Simulation summary

Compound, Space group, Case, Functional, Remark, Result
tetragonal strontium titanate, -, "complex of a sodium atom occupying a strontium lattice site and a scandium atom occupying a titanium lattice site, charge -1, spin 1/2, about C1 symmetry, nucleus: Na with 9 O at 2.52 to 2.89 Å, part of the defect, 2.74 Å from the atom with the most spin", r2SCAN on HSE06 geometries, this charge is never the stable one; some of the distortion may be the host's own; the isotropic part lacks core polarization, ²³Na isotropic hyperfine coupling constant -3.89 MHz; axial component (A∥ − A_iso)/2 of the sodium-23 hyperfine tensor 0.55 MHz
the reaction Ir(MeCp)(chd)* → Ir(chd)* + (MeCp)* on Ir(211) precovered with 7.7 NH per nm², -, "1.82 nm² cell, chd: 1,3-cyclohexadiene", r2SCAN+rVV10//rev-vdW-DF2, "the same calculation in rev-vdW-DF2 missed its lab check on clean surfaces' barriers; the barrier may be far too high, as the path may not begin at the reactant's lowest pose", TS energy vs. gas-phase reactant -1.81 eV
orthorhombic Pmc2₁ MgZnO2 with W at 2.6×10²¹ cm⁻³ on 12.5% of Mg sites, -, "periodically doped ordered alloy, neutral impurities, r2SCAN cell parameters from before doping, excluding SOC", LAK on r2SCAN geometries, not checked against measurements; the host is distorted throughout the cell, "calculated mean energy of the minority-spin in-gap impurity band above the valence band maximum 2.23 eV; calculated low-energy edge of the spin-minority impurity band (IB) in the forbidden gap, measured from the VB top 1.79 eV; calculated E_top − E_VBM of the minority-spin in-gap impurity band 2.38 eV; occupied fraction of the minority-spin impurity band in the gap 100 %; W character of the minority-spin in-gap impurity band 21 %; contribution of the atoms neighboring W to the minority-spin in-gap impurity band 15 %"
"hydrogen interstitial defect in a-In-Sc-O, In/Sc = 5/1", -, "averaged over sites, EF = CBM, ½H2 reference", r2SCAN meta-GGA, "a learned potential made the glass; not checked against measurements; some of its traps are shallow in r2SCAN, and may ionise in a larger cell", energy required to form the defect in charge state -1 0.88 eV
TiBr4 adsorbed on the Al-terminated Al3Ti(110) surface precovered with 17.1 Al atoms/nm², -, periodic surface cell of 1.4 square nanometres, optB88-vdW//rev-vdW-DF2, the same calculation in rev-vdW-DF2 missed its lab check on clean surfaces, ΔE_ads (negative for stable adsorption) -0.80 eV
Ge(111) with a single hydrogen atom chemisorbed on each first-layer germanium atom, -, "etch step (*Ge)GeH2(OH) + HCl(g) → *GeH + GeH2Cl(OH)(g) (HCl breaking the last Ge-Ge back bond), lateral cell size: 1.25 nm²", HSE06-D3(BJ)//r2SCAN+rVV10 with a ωB97M-V cluster correction, not checked against measurements, ΔE_ads prior to reaction (< 0 when bound) -0.37 eV; ΔE (separated reactants → separated products) -0.14 eV; energy of reaction from infinitely separated reactants to surface-bound products prior to desorption -0.44 eV; desorption energy of the gas-phase product 0.30 eV
a Ga vacancy near the interface of Al2SiO5 on GaN(0001), -, "3.5 Å into the GaN from interface 1, the Ga face, (0001), of GaN against Al2SiO5, at a site bonded to 4 N", TASK, one site in one model; shallow levels aren't counted; the defect moves or rebonds away from this site; includes a wider rearrangement of the stack, lowest-energy charge state with the Fermi level at the GaN valence band edge 4 e; most stable defect charge when the Fermi energy is at the bottom of the GaN conduction band -3 e
6-layer MoS2 stacked AbA BcB AbA BcB CaC BcB from bottom to top, -, "stacking notation starts at the bottom, capitals mark anions", DFT-LDA, not checked against measurements, interlayer distance between the facing atomic planes of layers 1 and 2 from the bottom 2.888 Å; interlayer distance between the facing atomic planes of layers 2 and 3 from the bottom 2.899 Å; interlayer distance between the facing atomic planes of layers 3 and 4 from the bottom 2.901 Å; interlayer distance between the facing atomic planes of layers 4 and 5 from the bottom 2.897 Å; interlayer distance between the facing atomic planes of layers 5 and 6 from the bottom 2.888 Å
a free-standing (100) film of 6 cation layers cut from β (C2/m) Ga2O3, -, "indexed on a 12.2 × 3.0 × 5.8 Å cell, 2×1 cell, bare, doped with 1 Sn for Ga and 1 N for O per 35 Å² cell, dopants in the second cation layer", LDA on r2SCAN+rVV10 geometries, not checked against measurements, solution energy (taking up rutile SnO2 and NH3 and giving off β-Ga2O3 and H2O) 1.694 eV per Sn; change in vacuum-level offset upon doping (face nearer the dopants minus far face) -0.20 eV
(001)-oriented polar orthorhombic Hf0.5Zr0.5O2 (space group Pca2_1) between short-circuited (110)-oriented molybdenum electrodes, -, "8 cation planes thick, ordered alloy, bcc Mo strained to fit the film, abrupt single-domain model, polarization counted from cubic fluorite, with Nb in place of all the outermost cations and 1/2 O added for each outermost cation at its top interface, at the top electrode", PBEsol with a finer k-mesh on r2SCAN+rVV10 geometries, the same calculation in r2SCAN+rVV10 missed its lab check; includes any change in the interface's bonding, electron barrier change ΔΦn upon polarization switching (away from the electrode minus toward it) 0.31 eV
polar orthorhombic (Pca21) Hf0.25Zr0.75O2 with Ca on 6.25% of the cation sites and compensating vacancies on 3.12% of the O sites, -, "σ = 0, Zr23Hf7Ca2O62 SQS (one configuration), homogeneous P reversal through Pbcm, O anions traversing the metal planes", DFT-LDA, the same calculation in r2SCAN+rVV10 missed its lab check; real films switch at far lower fields, "forward-switching intrinsic Ec, from the steepest gradient of the energy–polarization path 17.5 MV/cm; homogeneous-switching coercive field from the path's steepest slope, backward 17.4 MV/cm"
uncoated AlN(10-10) substrate, -, "ordered monolayer of the carboxylic acid C7HF5O2 (R-COOH → RCOO* + H*, R = pentafluorophenyl, H* on a surface anion), grafting density 4.32 molecules/nm², 2 per simulation cell", rev-vdW-DF2, this kind of calculation missed its lab check; such tilts were far too large, average angle between the molecular tails and the surface normal 21.5 °
adsorbed Ta(CH3)3Cl2 reacting with adsorbed H to give adsorbed Ta(CH3)3Cl plus adsorbed HCl on the Al-terminated (110) surface of Al3Ta precovered with 17.2 H per nm², -, periodic surface cell of 1.4 square nanometres, rev-vdW-DF2, "this method missed its lab check on clean surfaces' barriers; the surface itself rearranges; the layer rearranges into a higher form than its reference, and a lower one may exist; the barrier may be too high, as the path starts above the reactants' lowest state; the search may have missed a lower arrangement of the layer; may include a further rebuilding of the surface; the path's real top is probably higher; a lower path may have been missed; only an estimate, as no saddle converged", reaction barrier referenced to the separately adsorbed reactants 3.29 eV
ordered Mg0.25Zn0.75Se, P-43m, "silicon atom occupying a zinc lattice site, ordered phase of the alloy", r2SCAN meta-GGA, this charge state isn't settled, Bader charge of the Si atom in charge state +2 2.18 e; Bader charge of the Si atom in charge state 0 0.85 e
the reactant complex of the gas-phase protolysis RhCl3F3 + HCl → RhCl4F2 + HF, -, quartet, PBE0-D3(BJ)//ωB97X-D3(BJ), "not checked against measurements; a ground state's spin is unsure; a species has a lower, rearranged form", ΔH_298 with respect to the isolated reactants -66.3 kJ mol⁻¹
gas-phase ligand exchange AlHF2 + AlH3 → 2 AlH2F, -, -, collision-limit rate theory on ωB97M-V//ωB97X-D3(BJ), "not checked against measurements; no saddle was found, and the real rate may be far lower; the pair may be trapped as a complex", log₁₀ of the upper-bound fraction of reactive collisions at 100 °C (infinite-pressure limit) -0.1; log₁₀ of the upper-bound fraction of reactive collisions at 200 °C (infinite-pressure limit) -0.1; log₁₀ of the upper-bound fraction of reactive collisions at 300 °C (infinite-pressure limit) -0.1; log₁₀ of the upper-bound fraction of reactive collisions at 400 °C (infinite-pressure limit) -0.1
amorphous ternary oxide containing gallium and zinc in a mole ratio of 1 to 2, -, "Zn atom (bonded to 4 O; 3.00 Å from the defect) at interstitial H (charge -1; as a hydroxyl; nearest metals Ga at 2.4 Å, Ga at 2.6 Å, Zn at 2.6 Å, Zn at 2.8 Å and Zn at 3.0 Å)", r2SCAN meta-GGA, "such values missed their lab check; a learned potential made the glass; metals trap two of the electrons, and in HSE06 such forms are almost never as stable as charge +1", ⁶⁷Zn quadrupole coupling constant (C_Q) 24.8 MHz; EFG tensor asymmetry 0.03
"aqueous hydrolytic cleavage of the Si–Si bond of Si(OH)3–Si(OH)3 by water, a molecular cluster model of silicon", -, "associative route in pure H₂O, 3 explicit waters in addition to the reactants", ωB97M-V/SMD//B3LYP-D4, this method missed its lab check; the change with temperature is unreliable, "effective activation Gibbs energy at 80 °C (maximum rise above the lowest preceding minimum, reactants included) 118.5 kJ mol⁻¹; lg(k/s⁻¹) per bond from Eyring theory in pure H2O at 80 °C -4.7; effective activation Gibbs energy at 160 °C (maximum rise above the lowest preceding minimum, reactants included) 134.9 kJ mol⁻¹; lg(k/s⁻¹) per bond from Eyring theory in pure H2O at 160 °C -3.3"
cubic scandium oxide, Ia-3, "complex of a zirconium atom occupying a scandium lattice site and hydrogen at an interstitial site, lowest-energy structure taken separately for each charge", r2SCAN meta-GGA, not checked against measurements, "P_min (q = 0), lowest principal value of the elastic dipole tensor Pij (P > 0 for expansion) 3.5 eV; second-largest principal component of the elastic dipole tensor for charge state 0 (positive if the defect expands the lattice) 4.4 eV; largest principal value of the elastic dipole tensor in charge state 0 (positive for lattice expansion) 6.3 eV"
sapphire (alumina), -, "iridium atom occupying an aluminum lattice site, q = -2, S = 1, approximate C3 symmetry", r2SCAN on HSE06 geometries, this charge is never the stable one, integrated spin density summed over all Al sites 0.01 electrons; integrated spin density summed over all Ir sites 1.51 electrons; integrated spin density summed over all O sites 0.47 electrons
"rearranged form of fluorinated β-Ga2O3(010), with terminal F and bridging F", -, "recoil ejection of GaF from the surface, single trajectory, E_recoil = 14.49 eV, GaF with its bridging ligands kicked collectively along the outward normal, 2 Ga–O + 3 Ga–F + 1 F–Ga bonds to the surface, Ga depth 1.57 Å below the top atom, cell area 1.37 nm², 0 K, leaving fragment = kicked atoms + ligands still attached − any lost", r2SCAN molecular dynamics, -, M_frag (atomic spheres) at 112.87 fs 0.00 μB; M_frag (atomic spheres) at 143.93 fs 0.00 μB; M_frag (atomic spheres) at 164.51 fs 0.14 μB; M_frag (atomic spheres) at 185.03 fs 0.00 μB; M_frag (atomic spheres) at 211.72 fs 0.00 μB
amorphous ternary oxide containing indium and gallium in a mole ratio of 1 to 1, -, "Ga atom (bonded to 5 O; 3.33 Å from the defect) at interstitial H (charge -1; as H on metal; nearest metals In at 1.8 Å, In at 2.2 Å, In at 2.5 Å, Ga at 3.0 Å and Ga at 3.2 Å)", HSE06 on r2SCAN geometries, such values missed their lab check; a learned potential made the glass; usually not the lowest form at this charge, C_Q (e²qQ/h) of ⁷¹Ga 10.5 MHz
solid Lu(C14H26NO2)3 (C14H26NO2 has SMILES COCCN=C(C=C([O-])C(C)(C)C)C(C)(C)C), -, "molecular crystal, space group P21/c, 4 formula units per primitive cell, hypothetical packing copied from the Er analogue", rev-vdW-DF2, -, ρ 1.304 g cm⁻³; lattice constant along the unique axis 26.904 Å
gas-phase reaction MoCp2 + SiH3NHSiH3 → MoH(N(SiH3)2)Cp2, -, second reactant: a molecular model of an imide bridge; surface modeled: silicon nitride, ωB97X-D3(BJ), -, Mo Hirshfeld charge (first reactant) 0.36 e; r(H-N) for the reacting bond of reactant 2 1.01 Å; BO_Mayer(H–N) of the reacting bond in reactant 2 0.91
AlCl3 adsorbed on Al/Ni-terminated NiAl(110) precovered with 2.4 dmap per nm², -, "1.64 nm² cell, dmap: 1-dimethylamino-2-propoxide", r2SCAN+rVV10//rev-vdW-DF2, the same calculation in rev-vdW-DF2 missed its lab check on clean surfaces; the layer has a lower arrangement that the search missed; the clean surface's cell may differ in width, coverage-induced change in adsorption energy from the clean surface (positive if weaker) -0.38 eV
perovskite cell of 8 SrTiO3 units with 5 of its titanium atoms replaced by hafnium, -, "stress-free P1 structure, one SQS configuration, axes of the pseudocubic cell with a ≤ b ≤ c", DFT-LDA, "the same calculation in r2SCAN+rVV10 missed its lab check; the cell is polar, so this may be a frozen ferroelectric's response; omits the quantum motion that keeps real SrTiO3 non-polar", soft phonon frequency for polarization along a 157 cm-1
amorphous Si44O66 cell representing SiOₓ at x = 1.5, -, "reaction Si-O + NH3 → Si-NH2 + H-O of one molecule with one Si-O bond, site selected as typical, Si–O distance 1.63 Å, first shell of 4 O for the attacked Si and 2 Si for the leaving O, Si–O–Si = 156°", transition-state theory on r2SCAN+rVV10, not checked against measurements; the glass is a bond-switching model; no tunnelling or back reaction, "common logarithm of the preexponential factor A in s⁻¹ (T = 900 °C, zero-point contribution included) 11.5"
amorphous Ga-Zn oxide (Ga:Zn = 1:5), -, "O atom (bonded to 3 Zn at 1.82 to 1.91 Å), defect-free, quenched sample 7", LAK on r2SCAN geometries, such values missed their lab check; a learned potential made the glass, ¹⁷O NMR quadrupolar coupling parameter C_Q 4.19 MHz
silicon (Si), -, "complex of a substitutional gold atom and sodium at an interstitial site, charge +1, spin 1/2, about Cs symmetry, nucleus: Au with 4 Si at 2.42 to 2.49 Å and 1 Na at 2.68 Å, part of the defect, 2.42 Å from the atom with the most spin", DD-PBE0 on HSE06 geometries, the ground state is unsure, integrated spin magnetization in the atom's Voronoi volume 0.144 electrons
titanium diboride (TiB2), P6/mmm, "Cl_i migration, fast-diffusion direction, which lies in the (001) plane, HCl/H2 atmosphere at 1 bar per gas, dilute-limit model excluding compound formation", r2SCAN + harmonic transition-state theory, "not checked against measurements; one hop wasn't confirmed by a DFT saddle, so a barrier may be higher", common logarithm of the permeability coefficient in atoms per metre per second at 100 °C -174.8; common logarithm of the permeability coefficient in atoms per metre per second at 400 °C -89.3; common logarithm of the permeability coefficient in atoms per metre per second at 800 °C -49.7
gaseous SiHI2, -, name: diiodosilyl radical, binary-encounter-Bethe (BEB) theory on G0W0 levels//ωB97X-D3(BJ), not checked against measurements, electron collisional ionisation rate coefficient in a Maxwellian plasma with kT_e = 2 eV 8.6e-16 m³/s; electron collisional ionisation rate coefficient in a Maxwellian plasma with kT_e = 3 eV 6e-15 m³/s; electron collisional ionisation rate coefficient in a Maxwellian plasma with kT_e = 5 eV 3.3e-14 m³/s; electron collisional ionisation rate coefficient in a Maxwellian plasma with kT_e = 10 eV 1.4e-13 m³/s
amorphous indium gallium zinc oxide with an atomic ratio of In:Ga:Zn = 2:3:1, -, "Ga atom (bonded to 4 O; 3.88 Å from the defect) at an O vacancy (charge 0; the missing O was bonded to 1 In and 2 Ga; nearest metals Ga at 1.6 Å, In at 1.7 Å, Ga at 2.2 Å, Zn at 2.9 Å and In at 3.1 Å)", HSE06 on r2SCAN geometries, such values missed their lab check; a learned potential made the glass, C_Q (e²qQ/h) of ⁷¹Ga -25.0 MHz